Simulation summary

## clean (100) surface of TiN, reaction [CHO2]* + Mo(CO)6 → [CHO2]Mo(CO)5* + CO at a full inhibitor layer of HCOOH (bound by HCOOH → CHO2* + ½ H2; 5.6 per nm²), 1.78 nm² supercell
r²SCAN+rVV10 results
remark: not checked against measurements; from a constrained structure, not a true saddle
energy of the transition state with respect to the separated reactants: 1.45 eV